Calculated properties

Calculations on a free-standing (101) film of 8 cation layers cut from polar orthorhombic (Pca21) Hf0.5Zr0.5O2 (polar axis c, Hf and Zr in alternate planes, in-plane lattice relaxed, with areas as cut, with 1 × (OH⁻ added on the positive face and H⁺ added on the negative face) per 37 Å² cell) with r2SCAN+rVV10 (remark: not checked against measurements) yield a spacing between cation layers 7 and 8 (counted from the polarization's positive face) of 1.651 Å.
With r2SCAN+rVV10, we obtain for a free-standing (101) film of 8 cation layers cut from polar orthorhombic (Pca21) ZrO2 (polar axis c, at -1.5% biaxial strain, with 1 × (OH⁻ added on the positive face and H⁺ added on the negative face) per 36 Å² cell) (remark: not checked against measurements) a spacing between cation layers 7 and 8 (counted from the polarization's positive face) of 1.679 Å.
Calculations on a free-standing (101) film of 8 cation layers cut from polar orthorhombic (Pca21) HfO2 (polar axis c, at +1.5% biaxial strain, bare) with r2SCAN+rVV10 (remark: not checked against measurements; it may have no barrier to the lower form; only metastable) yield a spacing between cation layers 7 and 8 (counted from the polarization's positive face) of 1.536 Å.